crystal; space group; functional; theoretical band gap [eV]
Ag2ZnF8; No. 124; DFT (r2SCAN); 1.52
ordered KSb0.5As0.5; No. 38; r2SCAN+rVV10; 0.00